Computed values

| Crystal | Space group | Functional | Result |
|---|---|---|---|
| C7H11N3O2S | P-1, triclinic | r2SCAN+rVV10 | electric field gradient V_zz at S -23.5 ×10²¹ V/m²; (V_xx − V_yy)/V_zz at the S site 0.79; size of the S NMR quadrupolar coupling C_Q 39.5 MHz; highest ν_NQR(S) 21.7 MHz |
| Cr2MnSi6 | C222, orthorhombic | r2SCAN meta-GGA | ρλ product along the least favorable axis 109 ×10⁻¹⁶ Ω m² |
| Hg2(H4TeO6)(H6TeO6)·2H2O | P-1 | HSE06 hybrid DFT | theoretical direct band gap 4.33 eV; theoretical E_gap with SO coupling 4.28 eV; theoretical lowest direct bandgap including spin-orbit interaction 4.34 eV |
| CsTiBr4 | C2/c | r2SCAN+U+rVV10 | μ_0M_s 0.052 T |